Computed values

| compound | system | theory | remark | leading-edge position of the O K-edge XAS at σ_abs = 0.25 Mb [eV] | O K-edge XAS intensity-weighted average energy (IWAE, 528–548 eV) [eV] | O K-edge NEXAFS peak position (1st of 3) [eV] | energy of the 2nd of 3 peaks in the O K-edge XANES [eV] | energy of the 3rd of 3 absorption maxima at the oxygen K edge [eV] |
|---|---|---|---|---|---|---|---|---|
| InGaZnO4 quenched into the amorphous state at 270 K ps⁻¹ | O atom (neighbours Ga at 1.85 Å (which has 4 O), In at 2.11 Å (5 O), In at 2.13 Å (5 O); 2.42 Å from the defect) at an O vacancy (charge +2; the missing O was bonded to 1 In, 1 Ga and 2 Zn; nearest metals Ga at 2.2 Å, In at 2.4 Å, Zn at 2.7 Å, Zn at 2.9 Å and Ga at 3.3 Å), broadening width 1 eV, energies corrected to reproduce the experimental peak in ZnO | LAK with a full core hole on r2SCAN geometries | such values missed their lab check; a learned potential made the glass | 531.45 | 538.15 | 532.4 | 534.0 | 538.8 |